DFT (LDA) gives a neutral native gallium interstitial (Ga_{i}) in InGaAl4N6 (Cm) (24 atoms/cell) a net spin moment of the cell of 0.996 μB and a largest spin moment on one atom of 0.321 μB.